First-principles data

HSE06 run on SrTa2V2O11 (Cm, no. 8), (001) surface, terminated by a half-occupied layer of SrO2, with V beneath, from the bulk band edges finished: ionization potential (IP) = 6.77 eV
r2SCAN run on cubic diamond (carbon), C-Al pair (C_i–Al_C) finished: metastable donor level (+/0) above Ev = 0.62 eV
HSE06 run on Cu2MgSiTe3S (Cm, no. 8), vacancy on the Te sublattice (VTe), site 2a at 0.63 0 0.2 (remark: further charges may be stable) finished: double donor level (2+/+) above Ev = 0.18 eV, double donor level (2+/+) below Ec = 1.54 eV, donor level (+/0) above Ev = 0.27 eV, donor level (+/0) below Ec = 1.45 eV
HSE06 run on Ga2TeS4 (I4/m, no. 87), Cl incorporated on the S sublattice (ClS) finished: transition level (+/-) above Ev = 1.56 eV, transition level (+/-) below Ec = 1.02 eV
r2SCAN with HSE06 band edges run on AgInW2O8 (P2/c) finished: p-type limit of EF − EV = 1.26 eV, EC − EF at the n-type dopability limit = 1.18 eV
r2SCAN+rVV10 run on Sr4Ni (Cmce, no. 64) finished: bulk layer spacing d = 7.42 angstrom, minimum interatomic separation between neighbouring layers = 4.34 angstrom
r2SCAN with HSE06 band edges run on Li2MgBr4 (Cmmm), Eu on Li's site finished: full width at half maximum of the emission band at 300 K for electron capture at charge +2 = 0.40 eV
r2SCAN run on Sr2CuFeO3S (P4/nmm, no. 129), (001) surface, O-terminated, with Sr beneath finished: shift of the outer O atoms toward the vacuum, relative to the slab midplane = -0.01 angstrom